crystal & symmetry & case & functional & remark & result \\
\hline
InSbSeTe2 & R3m & sheet, 1 layer & PET-MAD-S 1.6+D3(BJ) (machine-learned potential) & - & cleavage energy 0.38 J m-2 \\
RuCoSi2 & P4/mmm & (110) surface, 8.2 Å film & GGA-PBE & - & DOS near E$_{F}$ (about ±0.2 eV) 0.425 states/eV per atom \\
ZrTiTe2Se2 & - & sheet & r2SCAN+SOC & doubtful: it includes the strain energy of another functional's geometry & ΔE$_{mix}$ vs. isostructural 2D ZrTiSe$_{4}$ and 2D ZrTiTe$_{4}$ 14.68 meV/atom \\
half-Heusler TiPtGe(110) surface & F-43m, No. 216 & film 10.6 angstroms in thickness & PET-OMAD-S (machine-learned potential) & - & surface energy 2.01 J m-2 \\
FeOCl-type zirconium nitride bromide & - & neutral Br-site vacancy, 24-atom supercell, referenced to the pure elements & PBE+D3(BJ) & - & formation energy 3.96 eV \\
Be2BiI & P3m1 & (11-20) surface, 4.1 Å film & GGA-PBE & doubtful: it includes the strain energy of another functional's geometry & surface energy 0.10 J m-2 \\
HfTiO4 & Pmc21 & (110) surface, 3.6 Å film & GGA-PBEsol & - & surface energy 0.46 J m-2 \\
MoRe$_{3}$S$_{4}$Te$_{4}$ & R3m, No. 160 & neutral Te-site vacancy (next to 3 Re), 24-atom supercell, referenced to the pure elements & GGA-PBEsol & - & formation energy 2.67 eV \\
Pt$_{4}$Pd intermetallic & C2/m, No. 12 & (100) surface, film 4.0 angstroms in thickness & r²SCAN & - & DOS near E$_{F}$ (about ±0.2 eV) 1.742 states/eV per atom \\
strontium tin titanium oxide Sr$_{2}$SnTiO$_{6}$ & P4/mmm, No. 123 & - & rigid-ion Morse (force field) & - & K$_{0}$ 162 GPa \\
Fe$_{3}$CoNi$_{2}$ intermetallic & C2/m, No. 12 & (010) surface, film 3.6 angstroms in thickness & GGA-PBE & - & surface energy 2.32 J m-2 \\
In$_{4}$AlAs$_{2}$Sb$_{3}$(11-20) surface & R3m, No. 160 & film 4.5 angstroms in thickness & HSEsol & - & calculated E$_{g}$^dir 2.030 eV \\